clean CoSi₂(111) (Si-Co-Si trilayer at the surface) after uptake of 8.2 I/nm², A = 1.10 nm² per surface cell
functional: r²SCAN+rVV10
initial-state mean Bader charge of the surface cobalt atoms that go on to bond 1 added I: -1.02 e
mean Bader charge of surface Co bonded to 1 added I, after modification: -1.03 e
⟨d(Co–Si)⟩ of the intact back bonds before modification for surface Co bonded to 1 of the added I atoms: 2.287 Å
mean Co–Si back-bond length after modification, intact back bonds of surface Co bonded to 1 added I: 2.285 Å

trinickel silicide in Pm3̄m, osmium diffusing by the vacancy mechanism, occupying the Ni lattice site, associated with a missing Ni atom
functional: optB86b-vdW on r²SCAN geometries
remark: not checked against measurements
solute–vacancy binding energy (positive = attractive): 0.19 eV

α-Al2O3 in R-3c, Mo on Al's site, charge -1, spin 1, about C3 symmetry, nucleus: Al with 6 O at 1.85 to 2.00 Å, 3.57 Å from the atom with the most spin, mean of 3 alike
functional: PBEsol on HSE06 geometries
aluminum-27 nuclear quadrupole coupling eQV_zz/h: -5.52 MHz
spin density integrated over the atom's Voronoi cell: 0.004 electrons

amorphous Al2O3 between Mo(110) electrodes, Al atom (bonded to 5 O at 1.79 to 2.04 Å; 4.8 Å into the amorphous Al2O3 from the electrode's outer plane) in a stack
functional: PBEsol ΔSCF on r²SCAN geometries
remark: atoms' shifts narrowly missed their lab check; one small model of the interface; the stack has a lower, rebuilt form; the shift's zero is unsure by a few tenths of an eV; the frozen core made Al's shifts 12% off in test molecules
Al 2p binding energy shift relative to the average in amorphous Al₂O₃ at 3 to 5.5 Å from the metal: -0.04 eV
initial-state Al 2p CLS relative to the average line 3 to 5.5 Å into the amorphous Al₂O₃ from the metal: 0.00 eV
total minus initial-state Al 2p core-level shift (both relative to the mean line in amorphous Al₂O₃ at 3 to 5.5 Å from the metal): -0.04 eV

zincblende cadmium telluride, molybdenum interstitial (Moᵢ)
functional: HSE06
remark: a lower state may be missing; a further charge may be stable; this method missed its lab check
minimum stable charge q_min: 0.00 e

amorphous In-Ga-Zn oxide (In:Ga:Zn = 1:3:6), Zn atom (with a share of the trapped electrons; neighbours O at 1.96, 2.00 and 2.17 Å; nearest metal Zn at 2.57 Å; 1.63 Å from the defect) at an O vacancy (charge 0; the missing O was bonded to 4 Zn; nearest metals Zn at 1.6 Å, Zn at 1.8 Å, Zn at 1.9 Å, Zn at 2.6 Å and Ga at 3.5 Å)
functional: LAK ΔSCF on r²SCAN geometries
remark: not checked against measurements; a learned potential made the glass
EB(Zn 2p) − ⟨EB(Zn 2p, defect-free film)⟩: -0.07 eV

gaseous H2O2, name: hydrogen peroxide
functional: binary-encounter-Bethe (BEB) theory on G0W0 levels//ωB97X-D3(BJ)
remark: not checked against measurements
total cross section for ionization by electron impact at 100 eV: 4.16 Å²
total cross section for ionization by electron impact at 200 eV: 3.62 Å²
total cross section for ionization by electron impact at 500 eV: 2.29 Å²
total cross section for ionization by electron impact at 1000 eV: 1.43 Å²

tungsten carbide in P6̄m2, F bound to the C vacancy, F coordinated by 6 W and 8 C
functional: r2SCAN
remark: not checked against measurements
interstitial F–vacancy binding energy without zero-point correction (positive = attractive): 4.49 eV
Eb of interstitial F to the vacancy (with ZPE, Eb > 0 for attraction): 4.55 eV

hydroxylated monoclinic HfO2(001), with 7.6 bridging OH per nm², reacted Zr(NMe2)4 (turned into C8H26N4Zr (with H2 from the slab, on O)), coverage 0.95 per nm²
functional: r²SCAN on r²SCAN+rVV10 geometries
remark: other products may be lower
ΔE_vac (adsorbate-covered minus adsorbate-free surface): -1.30 eV

Ga-Zn-O in the amorphous phase (Ga:Zn at. ratio 5:1), O atom (bonded to 3 Ga; 3.89 Å from the defect) at interstitial H (charge +1; as a hydroxyl; nearest metals Ga at 2.3 Å, Ga at 2.4 Å, Ga at 2.7 Å, Ga at 2.9 Å and Ga at 3.1 Å)
functional: LAK on r²SCAN geometries
remark: such values missed their lab check; a learned potential made the glass
C_Q(¹⁷O): 5.76 MHz

bare W(110), reaction AlMe2(OiPr) → AlMe(OiPr)* + Me* (dissociative adsorption), 1.13 nm² cell
functional: r²SCAN+rVV10
ΔZPE_ads before reaction: -0.01 eV
zero-point energy correction to the reaction energy from the separated reactants to the product: -0.02 eV

(100) surface of silicon, initially bare with p(2×2) buckled dimers, after addition of 13.5 fluorine atoms per square nanometer, one impact of a neutral 15 eV Ar atom, 0° incidence, aimed 0.1 Å from the midpoint of the widest opening between the uppermost atoms, line of flight 1.44 Å from a F atom lying 0.5 Å beneath the top and 0.89 Å from a Si atom lying 3.5 Å beneath the top, T_slab = 0 K
functional: r²SCAN molecular dynamics
remark: one trajectory, not a mean
kinetic energy of the remaining atoms at the end of the simulation (356 fs): 5.42 eV
change in potential energy ΔU at the end of the trajectory, t = 356 fs: 4.56 eV
energy lost to the surrounding solid (modeled as damping) by the end of the simulation at 356 fs: 3.07 eV

wurtzite zinc oxide, nitrogen-silver pair (N_O–Ag_Zn), charge +2, spin 1, about Cs symmetry, nucleus: Ag with 1 N at 2.13 Å and 2 O at 2.25 Å, part of the defect, 2.13 Å from the atom with the most spin
functional: PBEsol on HSE06 geometries
remark: transition-metal guests' couplings missed their lab check; the orbital term is left out, and may be large
¹⁰⁷Ag isotropic hyperfine parameter A_iso: -74.9 MHz
silver-107 anisotropic hyperfine interaction parameter b (with A∥ = a + 2b): -4.28 MHz

wurtzite aluminum nitride in P6₃mc, vacancy-carbon pair (V_Al–C_N), overall spin moment 0 μB when the defect charge is 0, 1 μB when it is -1, metastable arrangement when it is -1
functional: HISS
remark: it has rearranged away from the named sites; one charge is never the lowest (negative U); the same atoms are lower as another defect; such values missed their lab check
E_rel (q = 0, from the q = -1 geometry): 1.06 eV
Huang–Rhys factor in charge state 0, starting from the geometry of charge state -1: 13
effective vibrational energy ħΩ of the charge 0 state along the 0/-1 configuration coordinate: 76 meV
E_rel (q = -1, from the q = 0 geometry): 1.01 eV
Huang–Rhys factor in charge state -1, starting from the geometry of charge state 0: 13
effective vibrational energy ħΩ of the charge -1 state along the 0/-1 configuration coordinate: 73 meV

wurtzite GaN in P63mc, Al on Ga's site next to a vacancy of Ga, net spin 2 μB at charge +1 and 3 μB at charge 0, in a metastable form at charge +1
functional: r2SCAN
remark: may be a broken-symmetry spin state; the spin is unsure; such values missed their lab check
PL FWHM (0 K, electron capture, initial charge +1): 0.32 eV

amorphous In-Ga-Zn oxide (In:Ga:Zn = 2:3:1), O atom (bonded to 2 In and 1 Ga; 3.89 Å from the defect) at an O vacancy (charge +2; the missing O was bonded to 4 In; nearest metals In at 2.0 Å, In at 2.3 Å, In at 2.3 Å, In at 2.4 Å and Ga at 3.8 Å)
functional: HSE06 on r²SCAN geometries
remark: such values missed their lab check; a learned potential made the glass; includes a lasting rearrangement of the glass
C_Q(¹⁷O): 5.29 MHz

diamond-cubic germanium, substitutional silver dopant (Ag_Ge), at the measured lattice, charge -2, spin 1/2, about Cs symmetry, nucleus: Ge with 4 Ge at 2.44 to 2.45 Å, 3.99 Å from the atom with the most spin, mean of 3 alike
functional: HSE06
remark: probably depends on the cell's size; sensitive to the k-mesh; the isotropic part lacks core polarization
isotropic ⁷³Ge hyperfine constant: -6.79 MHz
⁷³Ge axial hyperfine parameter b (defined by A∥ = a + 2b): -1.24 MHz

cassiterite (tin dioxide), nitrogen-indium pair (N_O–In_Sn), charge +3, C1 symmetry, local vibrational mode: the highest of 2 found about its light atoms
functional: PBEsol at r²SCAN's lattice
remark: its lab check passed, but had no case like this
harmonic frequency ω: 1053 1/cm

gas-phase insertion reaction of SiF₂ with SnCl₂ giving Sn(SiClF₂)Cl
functional: ωB97X-D3(BJ)
internuclear distance R(Sn-Cl) of the ruptured bond in the reaction product: 3.71 Å
Mayer bond order (MBO) of the cleaved Sn–Cl bond in the product: 0.06
length of the newly formed Sn–Si bond in the product: 2.62 Å
Mayer bond index for the Sn-Si bond formed in the product: 0.93
length of the newly formed Si–Cl bond in the product: 2.05 Å
Mayer bond index for the Si-Cl bond formed in the product: 1.16

decomposition of AlCl₃* to AlCl₂* + Cl* over Al/Sc-terminated Al₃Sc(111) in the presence of coadsorbed N(CH₃)₂ (4.3 nm⁻²), lateral cell area: 1.16 nm²
functional: harmonic transition-state theory on rev-vdW-DF2
remark: this method missed its lab check on clean surfaces' barriers; the layer rearranges into a higher form than its reference, and a lower one may exist; the saddle has no imaginary mode on a rigid slab; the surface itself rearranges; may be too fast, as any rise to the separated fragments isn't counted
log10 k_fwd (s⁻¹) at 200 °C: 8.4
log10 k_fwd (s⁻¹) at 300 °C: 9.0
log10 k_fwd (s⁻¹) at 400 °C: 9.4

diamond (carbon), substitutional magnesium dopant (Mg_C), total magnetization (μB): 1 for q = -1, 0 for q = -2
functional: DD-r²SCAN
remark: such values missed their lab check
PL FWHM (0 K, electron capture, initial charge -1): 0.30 eV
PL FWHM (0 K, hole capture, initial charge -2): 0.28 eV

beta-gallium oxide in C2/m, zirconium-lithium pair (Zr_Ga–Li_Ga), energetically preferred configuration in each charge state
functional: r2SCAN
remark: the supercell may bias an open shell's anisotropy; not checked against measurements
P_min (q = +1, EF at VBM), lowest principal value of the elastic dipole tensor Pij (P > 0 for expansion): 8.7 eV
P2 (principal elastic dipole components ordered P1 ≤ P2 ≤ P3, positive = expansive), q = +1, EF = E_VBM: 12.0 eV
largest principal elastic dipole component, q = +1, Fermi level referenced to and set at the VBM (positive sign for lattice dilation): 12.7 eV

gaseous Cu(acac)(NCMe), name: (acetonitrile)(acetylacetonato)copper
functional: B2GP-PLYP-D3(BJ)//ωB97X-D3(BJ)
remark: not checked against measurements
VDE of the rearranged anion: 1.79 eV

otherwise H-covered 3C-SiC(001)-2×1, reaction SiHCl(g) → SiHCl* (addition to dangling bonds; the Si atom bridges the two sites) at the two atoms of one dimer (bare Si and bare Si), lateral cell area of 1.52 nm²
functional: RPBE//r²SCAN+rVV10
remark: not checked against measurements; other bonds change too; the product isn't quite the equation's
ΔE_rxn from the separated reactants to the product: -2.62 eV